DFT results

| formula | system | method | remark | initial-state O 1s binding-energy shift (relative to its element's mean in the defect-free film) [eV] | initial-state O 1s binding-energy shift (relative to the same atom without the defect) [eV] |
|---|---|---|---|---|---|
| amorphous ternary oxide containing indium and gallium in a mole ratio of 1 to 5 | O atom (bonded to 1 In and 2 Ga; 2.91 Å from the defect) (the lower in shift of 2 such) at an O vacancy (charge +2; the missing O was bonded to 1 In and 2 Ga; nearest metals In at 1.9 Å, Ga at 2.0 Å, Ga at 2.6 Å, Ga at 2.7 Å and In at 3.3 Å) | r2SCAN | not checked against measurements; a learned potential made the glass; includes a lasting rearrangement of the glass; without the cell's charged background, about 0.2 eV higher per unit of positive charge; with the core hole its sign may differ | 0.13 | 0.30 |
| amorphous Ga-Zn oxide (Ga:Zn = 1:2) | O atom (bonded to 1 Ga and 2 Zn; 2.83 Å from the defect) at an O vacancy with one H 2.1 Å away (charge +1; as H on metal; the missing O was bonded to 3 Ga; the metals nearest to the vacant site are Ga at 1.9 Å, Ga at 2.2 Å, Ga at 2.4 Å, Zn at 2.6 Å and Zn at 2.7 Å) | r2SCAN | not checked against measurements; a learned potential made the glass; without the cell's charged background, about 0.2 eV higher per unit of positive charge; with the core hole its sign may differ | -0.23 | 0.47 |